Computed values

[HSE06] Li3Zn2SbO6 [C2/m]: computed energy gap = 4.55 eV
[HSE06] CsCuAu2S2 [P-31m]: computed energy gap = 2.54 eV